Computed values

* AlN(0001) 2×2 (N adatoms, H-covered), reaction GeH4(g) + H* → GeH3* + H2(g) (exchange with a surface group; the molecule's H atom bonds to the surface group's H atom, and the rest of the molecule stays on the surface) at a surface N adatom, 1.00 nm² slab cell: r²SCAN+rVV10 (remark: other bonds change too; the product isn't quite the equation's) zero-point energy correction to the reaction energy from the separated reactants to the separated products -0.18 eV
* ZnF2(110), ligand transfer F* + HCOOH → HCOO* + HF, which hands HCOO to a top Zn atom (originally bonded to 5 F), 1.65 nm² cell: r²SCAN+rVV10 (remark: the product has a lower form) zero-point energy correction to the reaction energy, from separated reactants to separated products -0.08 eV
* (001)-(2×1) surface of Ge, clean away from the reaction site, reaction SnH3* → SnH2* + H* (decomposition of an adsorbed fragment; the group's H moves to a surface Ge atom that is bonded to its site, and its Sn atom bonds to a surface Ge atom that is bonded to its site) at neighbouring atoms of two dimers in one row (Ge-SnH3 and Ge-H), 2.56 nm² slab cell: r²SCAN+rVV10 (remark: a state with two lone dangling bonds may have a lower, spin-polarized form) zero-point energy correction to the reaction energy 0.02 eV
* bare Ta(110), reaction B2H6 → H* + B2H5* (dissociative adsorption), 1.23 nm² cell: r²SCAN+rVV10 (remark: other bonds change too) zero-point vibrational contribution to the energy of reaction, with the separated reactants as the zero of energy and the product as the final state -0.27 eV